Relaxed structures from a DFT study of interstitial H near the interface of amorphous HfO2 on monolayer MoS2

They can include metastable forms and reference structures, such as a clean host or a free molecule. Learned potentials proposed many of the starting structures, and made any amorphous part.

A periodic cell (H9Hf46Mo16O96S32, charge +1), relaxed in r2SCAN+rVV10:
199
Lattice="12.6898 0 0 0 10.9897 0 0 0 19.6023" pbc="T T T"
S 1.22 1.443 1.546
S 4.379 1.444 1.536
S 7.56 1.443 1.525
S 5.971 4.18 1.52
S 9.166 4.173 1.541
S 12.332 4.176 1.541
S 1.228 6.924 1.516
S 4.375 6.945 1.534
S 7.564 6.942 1.503
S 10.744 6.915 1.513
S 2.814 9.697 1.518
S 5.968 9.701 1.544
S 12.333 9.697 1.511
S 10.742 1.454 1.566
S 2.796 4.177 1.553
S 9.138 9.727 1.551
Mo 2.801 0.526 3.1
Mo 5.971 0.533 3.094
Mo 9.137 0.541 3.105
Mo 12.328 0.518 3.098
Mo 1.22 3.266 3.117
Mo 4.394 3.271 3.094
Mo 7.56 3.276 3.079
Mo 10.746 3.285 3.117
Mo 2.809 6.018 3.091
Mo 5.979 6.024 3.065
Mo 9.145 6.023 3.066
Mo 12.333 6.018 3.082
Mo 1.231 8.759 3.062
Mo 4.39 8.773 3.087
Mo 7.552 8.766 3.073
Mo 10.745 8.759 3.05
S 5.983 4.205 4.632
S 9.138 4.207 4.647
S 1.232 6.939 4.64
S 4.405 6.937 4.635
S 7.561 6.94 4.621
S 10.724 6.936 4.612
S 12.335 9.648 4.604
S 2.8 9.672 4.643
S 9.152 9.651 4.596
S 1.207 1.422 4.659
S 4.389 1.442 4.657
S 10.725 1.435 4.664
S 7.545 1.457 4.658
S 2.824 4.192 4.663
S 12.331 4.212 4.664
S 5.979 9.683 4.652
H 9.01 10.126 6.681
H 11.255 7.449 6.957
H 9.016 3.407 7.13
O 2.516 2.063 7.196
O 11.904 10.692 7.242
O 12.065 2.59 7.307
O 12.138 7.532 7.34
H 6.313 5.418 7.403
O 9.16 10.795 7.359
Hf 10.722 1.215 7.533
O 6.739 6.285 7.526
O 1.607 4.776 7.584
O 3.659 6.614 7.63
O 5.35 3.874 7.777
O 4.327 9.815 7.787
O 8.954 2.817 7.903
O 1.917 9.808 7.929
O 5.201 1.097 8.241
Hf 3.124 0.544 8.29
Hf 1.042 2.866 8.301
Hf 3.61 4.715 8.252
O 11.029 5.005 8.302
Hf 12.668 9.31 8.361
Hf 0.117 5.835 8.531
O 7.598 8.969 8.463
Hf 6.619 2.593 8.636
Hf 3.259 8.245 8.58
Hf 6.008 10.207 8.812
O 1.302 7.535 9.019
Hf 7.239 7.029 9.229
O 7.525 0.67 9.251
O 1.051 1.126 9.265
O 10.484 0.719 9.435
O 9.149 6.439 9.405
O 10.737 8.844 9.397
Hf 9.132 10.053 9.395
O 7.508 4.41 9.544
O 5.329 8.086 9.524
O 2.987 3.182 9.564
Hf 9.641 4.41 9.574
O 0.575 4.259 9.845
O 3.756 5.51 10.15
O 3.181 0.195 10.297
O 0.445 9.731 10.319
O 12.233 6.545 10.436
O 5.983 2.541 10.51
O 11.142 3.187 10.554
O 3.08 8.307 10.697
O 8.478 8.528 10.842
O 5.809 10.557 10.75
Hf 10.254 7.348 10.93
O 8.574 2.65 11.009
Hf 1.178 0.53 11.149
O 6.526 6.22 11.076
Hf 0.894 7.972 11.128
Hf 4.648 6.991 11.214
Hf 10.328 1.575 11.307
O 8.91 10.921 11.319
Hf 7.128 1.052 11.399
Hf 3.018 3.955 11.431
O 10.288 5.335 11.356
Hf 6.901 4.159 11.54
Hf 12.237 4.66 11.598
Hf 4.058 10.2 11.824
O 1.556 5.348 11.934
O 1.819 2.286 12.078
O 11.673 8.28 12.121
O 12.063 0.76 12.198
O 4.951 4.186 12.291
O 2.086 10.229 12.441
O 5.229 8.587 12.467
Hf 8.301 9.294 12.738
O 4.563 0.659 13
O 3.798 6.483 13.05
O 9.332 7.388 12.992
O 1.577 7.853 12.964
O 6.915 2.425 13.051
O 8.253 4.679 13.051
O 7.148 10.857 13.158
O 9.838 1.712 13.296
O 12.35 3.579 13.361
O 12.244 6.153 13.607
O 9.967 9.812 13.582
O 2.84 3.986 13.682
Hf 1.851 6.03 13.919
Hf 11.207 0.35 14.116
Hf 1.357 2.576 14.109
Hf 11.132 7.944 14.069
O 6.093 5.935 14.176
Hf 8.587 3.021 14.301
Hf 5.002 7.673 14.269
Hf 1.659 9.431 14.315
Hf 5.931 0.93 14.388
Hf 4.71 4.438 14.411
Hf 8.12 6.295 14.379
O 7.218 8.317 14.365
O 12.327 9.6 14.501
O 1.747 0.518 14.644
O 3.619 9.116 14.787
O 4.821 2.499 15.14
Hf 11.636 4.827 15.138
O 10.044 6.215 15.161
O 12.467 1.716 15.336
O 1 4.566 15.309
O 1.485 7.506 15.292
O 10.258 3.317 15.444
O 3.548 5.856 15.409
O 7.907 4.585 15.545
O 7.548 1.806 15.569
O 5.713 10.383 15.656
O 10.141 0.61 15.765
O 10.191 8.76 15.982
O 2.279 2.55 16.09
O 12.07 6.65 16.327
O 5.292 7.805 16.288
Hf 7.013 8.938 16.452
O 5.373 4.523 16.588
O 7.975 7.076 16.588
O 1.705 9.64 16.618
Hf 1.281 0.677 16.679
Hf 3.927 9.523 16.799
Hf 11.253 2.149 16.988
Hf 4.257 2.391 17.09
O 11.894 4.135 17.138
Hf 10.276 7.115 17.154
Hf 1.082 7.652 17.188
O 3.344 0.506 17.29
Hf 1.282 3.939 17.265
Hf 7.27 5.113 17.348
Hf 10.19 10.329 17.329
O 8.064 10.44 17.318
O 12.066 0.049 17.389
Hf 3.914 5.913 17.407
Hf 7.73 1.57 17.536
O 3.164 7.871 17.737
O 1.77 5.855 17.797
O 5.802 1.527 17.956
O 0.531 2.182 17.963
O 3.32 3.937 18.02
O 9.755 1.347 18.145
O 5.655 9.39 18.103
O 7.788 3.443 18.161
O 9.249 5.636 18.207
O 12.008 8.101 18.238
O 5.731 6.149 18.495
O 9.62 8.601 18.545
H 5.864 10.229 18.54
H 9.622 4.88 18.677
H 5.851 6.99 18.955
H 8.763 8.573 18.98
H 11.901 8.551 19.087

A periodic cell (H9Hf46Mo16O96S32, charge +1), relaxed in HSE06+D3(BJ):
199
Lattice="12.6898 0 0 0 10.9897 0 0 0 19.6023" pbc="T T T"
S 5.92 4.121 1.543
S 1.172 6.863 1.537
S 7.512 6.885 1.54
S 10.686 6.862 1.548
S 2.757 9.634 1.538
S 12.272 9.635 1.542
S 1.162 1.38 1.562
S 4.328 1.38 1.553
S 7.51 1.382 1.555
S 10.684 1.392 1.593
S 2.741 4.115 1.563
S 9.111 4.122 1.568
S 12.274 4.12 1.56
S 4.324 6.882 1.553
S 5.917 9.634 1.567
S 9.077 9.658 1.589
Mo 2.746 0.465 3.095
Mo 5.916 0.47 3.095
Mo 9.082 0.48 3.115
Mo 12.276 0.46 3.101
Mo 1.165 3.206 3.109
Mo 4.338 3.21 3.088
Mo 7.506 3.217 3.084
Mo 10.692 3.227 3.118
Mo 2.753 5.955 3.084
Mo 5.923 5.961 3.071
Mo 9.092 5.965 3.082
Mo 12.278 5.96 3.084
Mo 1.174 8.699 3.065
Mo 4.333 8.711 3.087
Mo 7.493 8.705 3.09
Mo 10.688 8.701 3.068
S 1.16 1.366 4.636
S 4.332 1.382 4.631
S 7.487 1.397 4.64
S 10.678 1.382 4.644
S 2.766 4.13 4.631
S 5.922 4.139 4.613
S 9.085 4.145 4.633
S 12.282 4.152 4.639
S 1.18 6.877 4.617
S 4.343 6.874 4.613
S 7.501 6.876 4.614
S 10.677 6.876 4.607
S 2.744 9.613 4.62
S 5.914 9.623 4.636
S 9.093 9.595 4.596
S 12.284 9.594 4.592
H 9.031 10.14 6.673
H 11.292 7.46 6.92
H 9.018 3.416 7.111
O 2.512 2.069 7.191
O 11.914 10.707 7.234
O 12.07 2.6 7.309
O 12.16 7.553 7.323
H 6.329 5.44 7.434
O 9.176 10.802 7.354
Hf 10.734 1.225 7.524
O 6.766 6.299 7.542
O 1.623 4.796 7.591
O 3.66 6.637 7.65
O 5.362 3.906 7.797
O 4.332 9.842 7.797
O 8.965 2.836 7.885
O 1.924 9.829 7.924
O 5.21 1.12 8.242
Hf 3.124 0.563 8.289
Hf 1.053 2.888 8.292
Hf 3.622 4.743 8.273
O 11.037 5.048 8.294
Hf 12.675 9.329 8.354
Hf 0.128 5.86 8.531
O 7.602 9.003 8.474
Hf 6.626 2.617 8.643
Hf 3.261 8.275 8.579
Hf 6.012 10.241 8.816
O 1.301 7.569 9.019
Hf 7.25 7.07 9.233
O 7.532 0.69 9.254
O 1.08 1.157 9.27
O 10.487 0.739 9.428
O 9.149 6.457 9.416
O 10.747 8.86 9.391
Hf 9.145 10.073 9.394
O 5.338 8.11 9.525
O 2.983 3.217 9.568
O 7.538 4.398 9.554
Hf 9.662 4.438 9.565
O 0.558 4.279 9.828
O 3.776 5.517 10.171
O 3.193 0.207 10.298
O 0.454 9.761 10.311
O 12.258 6.568 10.44
O 6.002 2.558 10.518
O 11.137 3.211 10.559
O 3.09 8.32 10.686
O 8.503 8.55 10.846
O 5.822 10.575 10.753
Hf 10.273 7.367 10.924
O 8.582 2.652 11.032
Hf 1.2 0.549 11.148
O 6.529 6.231 11.056
Hf 0.903 8.008 11.126
Hf 4.659 7.015 11.21
Hf 10.338 1.593 11.304
O 10.31 5.361 11.345
O 8.925 10.937 11.318
Hf 7.143 1.069 11.403
Hf 3.049 3.963 11.448
Hf 6.921 4.171 11.543
Hf 12.254 4.679 11.593
Hf 4.077 10.225 11.826
O 1.575 5.335 11.938
O 1.848 2.295 12.086
O 11.687 8.298 12.116
O 12.078 0.785 12.189
O 4.979 4.192 12.305
O 2.103 10.24 12.434
O 5.223 8.6 12.469
Hf 8.328 9.316 12.742
O 4.592 0.679 12.998
O 3.821 6.489 13.047
O 9.349 7.414 12.994
O 1.599 7.863 12.954
O 6.937 2.438 13.058
O 8.267 4.697 13.056
O 7.167 10.873 13.156
O 9.865 1.731 13.292
O 12.376 3.602 13.356
O 12.262 6.173 13.603
O 9.989 9.829 13.589
O 2.866 4 13.686
Hf 1.871 6.046 13.909
Hf 11.235 0.37 14.104
Hf 1.375 2.596 14.107
Hf 11.151 7.967 14.063
O 6.115 5.96 14.175
Hf 8.613 3.042 14.297
Hf 5.014 7.686 14.268
Hf 1.678 9.441 14.31
Hf 5.954 0.954 14.385
Hf 4.732 4.463 14.412
Hf 8.141 6.317 14.383
O 7.235 8.337 14.364
O 12.35 9.619 14.479
O 1.753 0.527 14.642
O 3.637 9.133 14.787
O 4.845 2.52 15.148
Hf 11.663 4.855 15.131
O 10.07 6.249 15.16
O 12.488 1.735 15.327
O 1.024 4.579 15.3
O 1.498 7.523 15.28
O 10.285 3.348 15.43
O 3.573 5.883 15.402
O 7.935 4.611 15.545
O 7.568 1.833 15.567
O 10.168 0.643 15.748
O 5.729 10.406 15.654
O 10.249 8.782 15.995
O 2.293 2.556 16.084
O 12.094 6.659 16.328
O 5.306 7.834 16.286
Hf 7.019 8.963 16.452
O 5.395 4.562 16.578
O 7.993 7.104 16.584
O 1.72 9.65 16.614
Hf 1.294 0.689 16.671
Hf 3.94 9.535 16.796
Hf 11.275 2.172 16.972
Hf 4.267 2.394 17.088
O 11.921 4.146 17.125
Hf 10.312 7.14 17.158
Hf 1.109 7.656 17.181
O 3.353 0.519 17.288
Hf 1.302 3.95 17.255
Hf 7.292 5.14 17.345
Hf 10.197 10.371 17.312
O 8.08 10.467 17.302
O 12.077 0.07 17.385
Hf 3.935 5.925 17.401
Hf 7.742 1.6 17.532
O 3.18 7.882 17.732
O 1.802 5.862 17.784
O 0.549 2.196 17.949
O 5.818 1.55 17.956
O 3.34 3.947 18.002
O 9.767 1.377 18.124
O 5.666 9.427 18.097
O 7.802 3.47 18.154
O 9.261 5.675 18.219
O 12.06 8.025 18.286
O 5.745 6.149 18.503
O 9.682 8.653 18.536
H 5.867 10.272 18.515
H 9.625 4.928 18.7
H 5.868 6.955 19.011
H 8.868 8.633 19.039
H 11.937 8.522 19.1

A periodic cell (H9Hf46Mo16O96S32, net moment 1 μB), relaxed in HSE06+D3(BJ):
199
Lattice="12.6898 0 0 0 10.9897 0 0 0 19.6023" pbc="T T T"
S 1.283 1.458 1.549
S 4.44 1.467 1.545
S 7.614 1.462 1.532
S 6.031 4.197 1.539
S 12.394 4.188 1.542
S 10.805 6.933 1.511
S 1.288 6.952 1.515
S 4.437 6.971 1.548
S 7.618 6.952 1.518
S 2.878 9.723 1.526
S 9.213 9.726 1.54
S 12.405 9.717 1.505
S 10.81 1.47 1.573
S 2.861 4.196 1.559
S 9.228 4.19 1.551
S 6.029 9.725 1.553
Mo 1.291 8.784 3.042
Mo 10.823 8.776 3.025
Mo 2.862 0.55 3.083
Mo 12.395 0.527 3.079
Mo 6.028 0.554 3.079
Mo 9.195 0.554 3.073
Mo 1.281 3.284 3.093
Mo 4.451 3.292 3.082
Mo 7.62 3.294 3.065
Mo 10.806 3.302 3.099
Mo 2.866 6.038 3.068
Mo 6.034 6.04 3.058
Mo 9.205 6.037 3.052
Mo 12.396 6.033 3.052
Mo 4.45 8.797 3.073
Mo 7.609 8.78 3.05
S 9.221 9.667 4.541
S 1.27 1.443 4.611
S 10.782 1.445 4.618
S 4.449 1.463 4.619
S 7.611 1.471 4.609
S 2.878 4.216 4.619
S 6.043 4.22 4.598
S 9.201 4.221 4.607
S 12.395 4.23 4.614
S 1.288 6.959 4.587
S 4.457 6.958 4.596
S 7.622 6.959 4.583
S 10.796 6.955 4.562
S 2.859 9.696 4.601
S 6.043 9.703 4.609
S 12.402 9.667 4.565
H 8.997 10.131 6.638
H 11.397 7.443 6.788
H 8.971 3.397 7.109
O 2.468 2.037 7.238
O 12.18 7.525 7.343
O 11.885 10.678 7.275
O 9.132 10.768 7.347
O 12.028 2.583 7.36
H 6.271 5.432 7.406
Hf 10.697 1.197 7.496
O 1.577 4.763 7.625
O 6.69 6.291 7.559
O 3.612 6.618 7.665
O 5.304 3.88 7.805
O 4.279 9.799 7.837
O 8.922 2.83 7.894
O 1.883 9.783 7.975
Hf 3.07 0.52 8.318
O 5.145 1.09 8.265
Hf 1.015 2.855 8.327
Hf 3.573 4.727 8.28
O 11.008 5.021 8.347
Hf 12.638 9.296 8.391
O 7.533 8.98 8.487
Hf 6.565 2.593 8.645
Hf 0.093 5.837 8.553
Hf 3.226 8.229 8.636
Hf 5.954 10.222 8.839
O 1.273 7.524 9.089
O 7.473 0.667 9.249
Hf 7.18 7.051 9.245
O 1.033 1.124 9.308
O 10.42 0.725 9.413
O 9.08 6.418 9.419
O 10.69 8.834 9.399
Hf 9.087 10.056 9.38
O 2.954 3.206 9.597
O 7.472 4.367 9.564
Hf 9.599 4.397 9.576
O 5.274 8.078 9.579
O 0.552 4.256 9.886
O 3.687 5.536 10.185
O 3.14 0.171 10.332
O 0.418 9.711 10.359
O 5.943 2.53 10.522
O 12.201 6.543 10.458
O 11.089 3.185 10.571
O 3.043 8.29 10.771
O 8.439 8.525 10.846
O 5.761 10.563 10.778
Hf 10.202 7.342 10.901
O 8.536 2.629 11.036
O 6.479 6.204 11.073
Hf 1.153 0.517 11.187
Hf 0.867 7.959 11.185
Hf 10.286 1.553 11.298
Hf 4.613 6.969 11.285
O 8.858 10.912 11.305
Hf 7.09 1.05 11.413
O 10.252 5.337 11.357
Hf 2.954 3.979 11.455
Hf 6.847 4.144 11.549
Hf 12.188 4.662 11.592
Hf 4.017 10.175 11.853
O 1.496 5.386 11.992
O 1.788 2.288 12.111
O 11.621 8.26 12.107
O 12.028 0.766 12.189
O 4.891 4.219 12.297
O 5.207 8.585 12.503
O 2.045 10.219 12.494
Hf 8.24 9.287 12.748
O 6.845 2.405 13.047
O 8.193 4.663 13.044
O 9.264 7.385 12.99
O 4.505 0.59 13.078
O 3.764 6.514 13.128
O 1.511 7.864 13.063
O 7.108 10.858 13.166
O 9.794 1.677 13.29
O 12.295 3.587 13.358
O 9.926 9.826 13.531
O 2.792 4.019 13.695
O 12.204 6.183 13.715
Hf 1.807 6.053 13.974
Hf 11.02 7.971 14.01
Hf 11.173 0.359 14.12
Hf 1.331 2.589 14.137
O 6.042 5.953 14.191
Hf 8.517 2.99 14.277
Hf 5.014 7.721 14.338
Hf 5.892 0.882 14.437
Hf 4.654 4.473 14.437
Hf 8.075 6.271 14.41
O 7.192 8.305 14.404
Hf 1.598 9.454 14.39
O 12.258 9.596 14.494
O 1.713 0.528 14.681
O 3.534 9.046 14.871
O 4.802 2.508 15.13
Hf 11.557 4.691 15.111
O 10.042 6.168 15.163
O 12.45 1.764 15.33
O 0.939 4.553 15.307
O 10.176 3.226 15.441
O 7.528 1.758 15.543
O 7.835 4.528 15.514
O 3.457 5.865 15.463
O 1.268 7.524 15.451
H 0.002 6.835 15.729
O 5.695 10.289 15.669
O 10.215 0.509 15.814
O 10.05 8.683 15.9
O 2.266 2.596 16.102
O 12.085 6.453 16.436
O 5.252 7.786 16.365
O 7.9 6.944 16.498
O 5.31 4.525 16.579
Hf 7.069 8.88 16.576
Hf 1.308 0.736 16.722
O 1.693 9.684 16.675
Hf 3.941 9.538 16.853
Hf 11.239 2.07 17.032
Hf 4.258 2.466 17.093
O 11.832 4.064 17.11
Hf 10.22 7.106 17.139
O 8.108 10.476 17.153
O 3.365 0.544 17.283
Hf 1.236 3.996 17.281
Hf 7.248 5.052 17.344
O 12.111 0.113 17.405
Hf 3.858 5.98 17.449
Hf 0.999 7.814 17.415
Hf 10.3 10.189 17.369
Hf 7.756 1.514 17.515
O 1.698 5.933 17.84
O 3.11 7.941 17.846
O 5.816 1.584 17.903
O 11.747 8.384 17.941
O 0.553 2.226 17.987
O 3.267 4.004 18.014
O 7.877 3.402 18.099
O 5.68 9.393 18.137
O 9.77 1.224 18.175
O 9.204 5.645 18.218
O 9.123 8.509 18.293
O 5.709 6.039 18.513
H 9.553 4.921 18.745
H 5.884 10.165 18.674
H 5.858 6.672 19.22
H 9.039 8.402 19.244

A periodic cell (H9Hf46Mo16O96S32, charge -1), relaxed in HSE06+D3(BJ):
199
Lattice="12.6898 0 0 0 10.9897 0 0 0 19.6023" pbc="T T T"
S 4.471 1.279 1.548
S 7.65 1.279 1.52
S 6.057 4.026 1.531
S 9.264 4.02 1.526
S 12.444 4.018 1.539
S 1.336 6.77 1.531
S 7.65 6.775 1.519
S 10.852 6.766 1.507
S 2.902 9.521 1.532
S 9.256 9.54 1.538
S 12.451 9.524 1.504
S 1.319 1.274 1.551
S 10.852 1.281 1.554
S 2.893 4.022 1.573
S 4.461 6.78 1.567
S 6.059 9.524 1.554
Mo 9.247 5.863 3.045
Mo 10.86 8.603 3.039
Mo 12.428 0.346 3.086
Mo 2.896 0.357 3.092
Mo 6.069 0.366 3.076
Mo 9.24 0.375 3.066
Mo 1.317 3.101 3.103
Mo 4.489 3.108 3.09
Mo 7.66 3.116 3.051
Mo 10.845 3.123 3.079
Mo 2.899 5.855 3.106
Mo 6.075 5.859 3.068
Mo 12.436 5.859 3.065
Mo 1.321 8.595 3.061
Mo 4.484 8.609 3.093
Mo 7.655 8.601 3.061
S 1.304 1.258 4.625
S 4.488 1.274 4.625
S 7.652 1.294 4.6
S 10.819 1.282 4.609
S 2.913 4.021 4.641
S 6.089 4.03 4.602
S 9.242 4.042 4.593
S 12.422 4.047 4.616
S 1.314 6.776 4.623
S 4.502 6.773 4.623
S 7.669 6.776 4.592
S 10.829 6.775 4.573
S 2.892 9.51 4.622
S 6.083 9.523 4.62
S 9.259 9.5 4.559
S 12.431 9.494 4.59
H 9.038 10.133 6.65
H 11.268 7.469 6.934
H 9.008 3.434 7.123
O 2.465 2.062 7.22
O 12.054 2.598 7.337
O 11.899 10.689 7.257
O 9.149 10.808 7.324
H 6.283 5.475 7.441
O 12.13 7.55 7.352
Hf 10.724 1.214 7.518
O 6.707 6.34 7.55
O 1.578 4.796 7.607
O 3.614 6.662 7.627
O 5.311 3.927 7.789
O 4.286 9.839 7.813
O 8.935 2.848 7.89
O 1.889 9.815 7.958
O 5.15 1.132 8.247
Hf 3.074 0.55 8.313
Hf 1.031 2.889 8.339
Hf 3.578 4.774 8.276
O 10.996 5.035 8.332
Hf 12.646 9.318 8.409
O 7.542 9.027 8.466
Hf 6.574 2.634 8.646
Hf 0.082 5.857 8.554
Hf 3.234 8.265 8.625
Hf 5.957 10.262 8.835
O 1.274 7.552 9.046
O 7.481 0.714 9.223
O 1.049 1.151 9.302
Hf 7.188 7.101 9.252
O 10.452 0.751 9.416
O 9.087 6.463 9.425
O 10.692 8.886 9.394
Hf 9.085 10.101 9.383
O 2.949 3.26 9.579
O 7.472 4.417 9.551
Hf 9.599 4.437 9.602
O 5.279 8.128 9.556
O 0.555 4.299 9.887
O 3.69 5.593 10.156
O 3.164 0.204 10.315
O 12.182 6.587 10.426
O 0.442 9.735 10.359
O 5.942 2.578 10.509
O 11.102 3.233 10.577
O 3.041 8.321 10.746
O 8.439 8.585 10.828
O 5.787 10.609 10.766
Hf 10.208 7.391 10.922
O 8.551 2.678 10.998
O 6.477 6.259 11.06
Hf 1.173 0.553 11.198
Hf 0.874 7.96 11.177
Hf 10.303 1.602 11.303
Hf 4.602 7.018 11.289
O 8.864 10.975 11.286
Hf 7.092 1.107 11.414
O 10.258 5.384 11.365
Hf 2.923 4.053 11.453
Hf 6.833 4.199 11.545
Hf 12.195 4.717 11.627
Hf 4.037 10.244 11.867
O 1.494 5.494 11.955
O 1.791 2.346 12.089
O 11.64 8.289 12.11
O 12.047 0.807 12.176
O 4.875 4.294 12.267
O 5.226 8.646 12.46
O 2.085 10.295 12.499
Hf 8.277 9.356 12.741
O 4.584 0.699 13.007
O 6.874 2.491 13.018
O 8.197 4.732 13.007
O 9.284 7.454 12.958
O 1.506 7.943 13.033
O 3.759 6.6 13.126
O 7.155 10.937 13.167
O 9.83 1.754 13.279
O 12.329 3.652 13.356
O 9.979 9.896 13.476
O 2.781 4.084 13.67
O 12.21 6.23 13.684
Hf 1.786 6.155 14.019
Hf 11.055 8.01 14.039
Hf 11.208 0.415 14.123
Hf 1.325 2.655 14.138
O 6.034 6.007 14.161
Hf 8.567 3.086 14.261
Hf 5.046 7.805 14.312
O 7.2 8.371 14.342
Hf 5.924 0.966 14.431
Hf 4.642 4.53 14.427
Hf 8.066 6.345 14.366
Hf 1.613 9.477 14.414
O 12.251 9.637 14.54
O 1.691 0.582 14.665
O 3.595 9.176 14.801
O 4.793 2.562 15.115
O 10.014 6.26 15.105
Hf 11.586 4.875 15.204
O 12.45 1.83 15.321
O 0.949 4.619 15.326
O 10.209 3.362 15.437
O 1.396 7.59 15.405
O 7.539 1.878 15.514
O 7.832 4.595 15.484
O 3.464 5.887 15.455
O 5.744 10.395 15.647
O 10.19 0.618 15.773
O 9.842 8.791 15.831
O 2.268 2.642 16.092
O 5.318 7.902 16.31
O 7.853 6.98 16.426
O 11.961 6.603 16.499
O 5.295 4.559 16.577
Hf 7.124 8.973 16.554
O 1.669 9.728 16.629
Hf 1.295 0.762 16.709
Hf 3.935 9.56 16.823
Hf 11.247 2.143 17.016
Hf 4.239 2.5 17.081
Hf 10.122 7.202 17.087
O 8.086 10.637 17.137
O 11.856 4.126 17.162
O 3.356 0.587 17.285
Hf 1.24 4.032 17.29
Hf 7.198 5.139 17.298
Hf 10.236 10.258 17.311
O 12.068 0.188 17.365
Hf 3.797 6.029 17.433
Hf 0.799 7.821 17.368
Hf 7.758 1.643 17.485
O 3.176 7.944 17.729
O 1.661 5.966 17.823
O 5.816 1.639 17.908
O 11.45 8.586 17.884
O 0.563 2.254 18.001
O 3.26 4.022 18.043
O 7.819 3.52 18.134
O 5.69 9.528 18.111
O 9.752 1.364 18.165
O 9.152 5.735 18.218
O 8.817 8.573 18.19
O 5.678 6.158 18.487
H 5.872 10.411 18.456
H 9.525 4.954 18.631
H 5.833 6.966 18.98
H 8.681 8.511 19.136
H 1.04 8.392 19.214
